Calculated properties

At the DFT-HSE06 level, Fe on B's site in BN (F-43m) (in its lowest form at each charge) (remark: a doubtful electronic state; not checked against measurements) shows a (0/-1) charge transition level above the VBM at -1.5% hydrostatic volume change of 3.244 eV, a (0/-1) charge transition level above the VBM at +1.5% hydrostatic volume change of 3.203 eV, a Fermi level above E_V at which the stable charge state changes between 0 and -1, with -2% biaxial strain in the (001) plane of 3.109 eV, a Fermi level above E_V at which the stable charge state changes between 0 and -1, with +2% biaxial strain in the (001) plane of 2.969 eV, a defect level E(0/-1) − E_v, uniaxially stressed along [110] to -1% strain of 3.170 eV and a defect level E(0/-1) − E_v, uniaxially stressed along [110] to +1% strain of 3.177 eV.

According to DFT-HSE06, Rh on Si's site in 4H-SiC (P63mc) (in its lowest form at each charge) (remark: not checked against measurements) has a (+1/0) charge transition level above the VBM at -1.5% hydrostatic volume change of 1.588 eV, a (+1/0) charge transition level above the VBM at +1.5% hydrostatic volume change of 1.547 eV, a Fermi level above E_V at which the stable charge state changes between +1 and 0, with -2% biaxial strain in the (001) plane of 1.400 eV, a Fermi level above E_V at which the stable charge state changes between +1 and 0, with +2% biaxial strain in the (001) plane of 1.550 eV, a Fermi level above E_V at which the stable charge state changes between +1 and 0, for the lowest-energy defect orientation at -1% strain under uniaxial stress along [100] of 1.483 eV and a Fermi level above E_V at which the stable charge state changes between +1 and 0, for the lowest-energy defect orientation at +1% strain under uniaxial stress along [100] of 1.546 eV.

According to DFT-HSE06, an aluminum-on-hafnium substitution paired with an oxygen-site vacancy in HfO2 (Pca2_1) (ground-state configuration in each charge state) (remark: the supercell may bias an open shell's anisotropy; not checked against measurements) has a (0/-1) charge transition level above the VBM at -1.5% hydrostatic volume change of 4.445 eV, a (0/-1) charge transition level above the VBM at +1.5% hydrostatic volume change of 4.408 eV, a Fermi level above E_V at which the stable charge state changes between 0 and -1, with -2% biaxial strain in the (001) plane of 4.393 eV, a Fermi level above E_V at which the stable charge state changes between 0 and -1, with +2% biaxial strain in the (001) plane of 4.425 eV, a defect level E(0/-1) − E_v, uniaxially stressed along [100] to -1% strain of 4.408 eV and a defect level E(0/-1) − E_v, uniaxially stressed along [100] to +1% strain of 4.441 eV.

According to DFT-HSE06, substitutional nitrogen paired with substitutional zinc in Si (ground-state configuration in each charge state) has a (0/-1) charge transition level above the VBM at -1.5% hydrostatic volume change of 0.275 eV, a defect level (0/-1) above E_v with -2% biaxial strain in the (001) plane, in the energetically preferred orientation of 0.289 eV, a Fermi level above E_V at which the stable charge state changes between 0 and -1, for the lowest-energy defect orientation at -1% strain under uniaxial stress along [110] of 0.252 eV and a Fermi level above E_V at which the stable charge state changes between 0 and -1, for the lowest-energy defect orientation at +1% strain under uniaxial stress along [110] of 0.219 eV.

At the DFT-HSE06 level, a silicon-on-hafnium substitution in HfZrO4 (Pc) (ordered phase of the alloy, minimum-energy defect configuration at each q) (remark: the supercell may bias an open shell's anisotropy; not checked against measurements) shows a (0/-1) charge transition level above the VBM at -1.5% hydrostatic volume change of 4.849 eV, a (0/-1) charge transition level above the VBM at +1.5% hydrostatic volume change of 4.991 eV, a Fermi level above E_V at which the stable charge state changes between 0 and -1, with -2% biaxial strain in the (001) plane of 4.759 eV, a Fermi level above E_V at which the stable charge state changes between 0 and -1, with +2% biaxial strain in the (001) plane of 5.058 eV, a defect level E(0/-1) − E_v, uniaxially stressed along [100] to -1% strain of 4.856 eV and a defect level E(0/-1) − E_v, uniaxially stressed along [100] to +1% strain of 4.991 eV.

At the DFT-HSE06 level, a lithium-on-zinc substitution paired with a lithium-on-zinc substitution in InGaZnO4 (P2/m) (cation-ordered phase, lowest-total-energy configuration at each defect charge) (remark: the pair may not be bound; the supercell may bias an open shell's anisotropy; not checked against measurements) shows a (-1/-2) charge transition level above the VBM at -1.5% hydrostatic volume change of 1.247 eV, a (-1/-2) charge transition level above the VBM at +1.5% hydrostatic volume change of 1.314 eV, a Fermi level above E_V at which the stable charge state changes between -1 and -2, with -2% biaxial strain in the (001) plane of 1.432 eV, a Fermi level above E_V at which the stable charge state changes between -1 and -2, with +2% biaxial strain in the (001) plane of 1.083 eV, a defect level E(-1/-2) − E_v, uniaxially stressed along [100] to -1% strain of 1.296 eV and a defect level E(-1/-2) − E_v, uniaxially stressed along [100] to +1% strain of 1.267 eV.

According to DFT-HSE06, a cadmium-on-aluminum substitution in AlN (ground-state configuration in each charge state) (remark: not checked against measurements) has a (+1/0) charge transition level above the VBM at -1.5% hydrostatic volume change of 0.359 eV, a (+1/0) charge transition level above the VBM at +1.5% hydrostatic volume change of 0.370 eV, a Fermi level above E_V at which the stable charge state changes between +1 and 0, with -2% biaxial strain in the (001) plane of 0.600 eV, a Fermi level above E_V at which the stable charge state changes between +1 and 0, with +2% biaxial strain in the (001) plane of 0.151 eV, a Fermi level above E_V at which the stable charge state changes between +1 and 0, for the lowest-energy defect orientation at -1% strain under uniaxial stress along [100] of 0.445 eV and a Fermi level above E_V at which the stable charge state changes between +1 and 0, for the lowest-energy defect orientation at +1% strain under uniaxial stress along [100] of 0.361 eV.

At the DFT-HSE06 level, a nitrogen-on-oxygen substitution paired with an interstitial copper atom in alpha-Al2O3 (ground-state configuration in each charge state) (remark: the supercell may bias an open shell's anisotropy; not checked against measurements) shows a (+2/+1) charge transition level above the VBM at -1.5% hydrostatic volume change of 1.577 eV, a (+2/+1) charge transition level above the VBM at +1.5% hydrostatic volume change of 1.632 eV, a Fermi level above E_V at which the stable charge state changes between +2 and +1, with -2% biaxial strain in the (001) plane of 1.535 eV, a Fermi level above E_V at which the stable charge state changes between +2 and +1, with +2% biaxial strain in the (001) plane of 1.460 eV, a Fermi level above E_V at which the stable charge state changes between +2 and +1, for the lowest-energy defect orientation at -1% strain under uniaxial stress along [100] of 1.573 eV and a Fermi level above E_V at which the stable charge state changes between +2 and +1, for the lowest-energy defect orientation at +1% strain under uniaxial stress along [100] of 1.560 eV.

At the DFT-HSE06 level, a carbon-on-nitrogen substitution in beta-Si3N4 (P6_3/m) (ground-state configuration in each charge state) (remark: the supercell may bias an open shell's anisotropy; its two charges lie on unlike sites or axes; not checked against measurements) shows a (0/-1) charge transition level above the VBM at -1.5% hydrostatic volume change of 2.036 eV, a (0/-1) charge transition level above the VBM at +1.5% hydrostatic volume change of 2.059 eV, a Fermi level above E_V at which the stable charge state changes between 0 and -1, with -2% biaxial strain in the (001) plane of 1.807 eV, a Fermi level above E_V at which the stable charge state changes between 0 and -1, with +2% biaxial strain in the (001) plane of 2.287 eV, a Fermi level above E_V at which the stable charge state changes between 0 and -1, for the lowest-energy defect orientation at -1% strain under uniaxial stress along [100] of 1.954 eV and a Fermi level above E_V at which the stable charge state changes between 0 and -1, for the lowest-energy defect orientation at +1% strain under uniaxial stress along [100] of 2.051 eV.

At the DFT-HSE06 level, an interstitial carbon atom in beta-Ga2O3 (ground-state configuration in each charge state) (remark: not checked against measurements) shows a (+4/+2) charge transition level above the VBM at -1.5% hydrostatic volume change of 2.263 eV, a (+4/+2) charge transition level above the VBM at +1.5% hydrostatic volume change of 2.318 eV, a Fermi level above E_V at which the stable charge state changes between +4 and +2, with -2% biaxial strain in the (001) plane of 2.162 eV, a Fermi level above E_V at which the stable charge state changes between +4 and +2, with +2% biaxial strain in the (001) plane of 2.335 eV, a defect level E(+4/+2) − E_v, uniaxially stressed along [100] to -1% strain of 2.287 eV and a defect level E(+4/+2) − E_v, uniaxially stressed along [100] to +1% strain of 2.292 eV.